| Crystal | Space group | System | Functional | D(E) averaged from about 0.4 eV below to about 0.4 eV above E$_F$ [states/eV per atom] | Spin polarization around the Fermi energy [%] | Cell spin magnetic moment [Bohr magnetons] | Maximum atom-resolved spin moment [Bohr magnetons] |
|---|---|---|---|---|---|---|---|
| CoCuIn$_2$ intermetallic | P6/mmm, hexagonal | substitutional Mg impurity at the In site (next to 6 Cu), substitution level 1/18 | r2SCAN+rVV10 | 0.348 | -27.06 | 13.1 | 1.639 |